Task: estimate the LDA result for ordered ZnSe0.25S0.25Te0.5 in P-42m (remark: doubtful: it includes the strain energy of another functional's geometry).
Answer: formation energy referenced to the P-4m2 phases of Zn2SeTe and Zn2STe 1.418 meV atom⁻¹